- ordered Ga₀.₅Al₀.₅As (Pmc2₁, No. 26): PBEsol lowest optical phonon at the zone centre (negative if imaginary) 54.86 cm⁻¹, mean lattice thermal conductivity at 300 K 29.89 W/(m K), mean lattice thermal conductivity at 300 K with a single isotope of each element 30.24 W/(m K); vs experiment: Ga0.5Al0.5As (alloy, F-43m): thermal conductivity = 11 W/(m K) (alloy)
- InAsS (P2₁/m, No. 11), [100] axis strained by +2.4%, remaining dimensions unchanged: r2SCAN lowest optical phonon at the zone centre (negative if imaginary) 35.61 cm⁻¹
- C40 tantalum digermanide: PET-OMAD-S (machine-learned potential) lowest optical phonon at the zone centre (negative if imaginary) 99.04 cm⁻¹
- InPd₃ (Pm3̄m, No. 221), [001] axis strained uniaxially by -1%: PBEsol lowest optical phonon at the zone centre (negative if imaginary) 122.6 cm⁻¹
- Sr3InO (Pm-3m), on the lattice of Ba3InO: SevenNet-0 (machine-learned potential) lowest optical phonon at the zone centre (negative if imaginary) -82.36 cm⁻¹
- WHfO4 (Imm2): PBEsol lowest optical phonon at the zone centre (negative if imaginary) 47.77 cm⁻¹
- ordered In₀.₁₂₅Al₀.₈₇₅As₀.₆₂₅Sb₀.₃₇₅ (R3m, No. 160): r2SCAN lowest optical phonon at the zone centre (negative if imaginary) 29.43 cm⁻¹
- VCuAuAgTe₄ (P222, No. 16): PBEsol lowest optical phonon at the zone centre (negative if imaginary) 38.58 cm⁻¹
- Ni₂Mo (Fd3̄m, No. 227): HSE06 (remark: doubtful: a missing or small moment may come from starting with too little spin, or none) lowest optical phonon at the zone centre (negative if imaginary) 145.8 cm⁻¹
- PbGeSi6 (Cm): PBEsol lowest optical phonon at the zone centre (negative if imaginary) 41.11 cm⁻¹
- GeSbSe₃ (R3̄, No. 148), [11̄00] axis strained by +1%, remaining dimensions unchanged: PET-OMat-S+D3(BJ) (machine-learned potential) lowest optical phonon at the zone centre (negative if imaginary) 34.93 cm⁻¹
- SrHfO₃ (strontium hafnate) (Cmcm, No. 63): PBEsol lowest optical phonon at the zone centre (negative if imaginary) 56.64 cm⁻¹
- ordered NbVGe₀.₅Si₀.₅ (P4mm, No. 99): r2SCAN lowest optical phonon at the zone centre (negative if imaginary) 124.8 cm⁻¹
- ordered YSb₀.₂P₀.₈ (Immm, No. 71), strained +6.75% in shear between [010] and [001]: PBEsol lowest optical phonon at the zone centre (negative if imaginary) 70.54 cm⁻¹
- Ga5N3As2 (R3m), -2% biaxial strain in the (10-10) plane: r2SCAN lowest optical phonon at the zone centre (negative if imaginary) 46.05 cm⁻¹
- CdI2-type palladium ditelluride, [112̄0] axis strained uniaxially by -2%: PBEsol lowest optical phonon at the zone centre (negative if imaginary) 79.73 cm⁻¹